DFT results

CdZnO2 [#156] by B3LYP -> calculated width of the largest electronic gap close to EF 1.801 eV, calculated energy gap between occupied and unoccupied states 1.801 eV
nickel germanide (NiGe), (001)-oriented film, about 9 Å thick, with Si for the outermost Ge by DFT (PBEsol) -> average nearest-neighbor distance 2.291 Å, out-of-plane distance between the outermost atoms 6.742 Å, nearest-neighbor distance between a substituted site and the rest of the film 2.217 Å
cubic zinc telluride (110), 13.1 Å film by WC -> electron affinity (EA) 3.70 eV; vs lab value: ZnTe (F-43m): electron affinity = 3.5 eV (approximate value)
HfTiC [#65] by r2SCAN meta-GGA -> electronic DOS in a window of about ±0.4 eV centered on the Fermi energy 0.534 states/eV per atom
TiGeSi (010) [#15], 8.4 Å film by MACE-MPA-0 (machine-learned potential) -> surface formation energy 1.45 J/m²
cubic perovskite potassium nickel trifluoride [#221], O atom occupying a F lattice site, 16.7% O by DFT (PBE) (remark: not the ground state; doubtful: the moment doesn't fit the electron count, so bands are partly filled on this k-mesh) -> calculated width of the largest electronic gap close to EF 1.869 eV, calculated energy gap between occupied and unoccupied states 0.000 eV; vs lab value: undoped KNiF3 (cubic perovskite, Pm-3m): band gap = 6.2 eV (approximate value)
β-Ga2Se3 [Cc], (010) surface, 6.0 Å film by r2SCAN+D3(BJ) -> ionisation energy 5.88 eV
GaNbS2Se2 [#6], 2D sheet, 2 layers by r2SCAN+rVV10 (remark: doubtful: the gap is so narrow that the bands may be crossed or inverted) -> calculated smallest direct gap 0.052 eV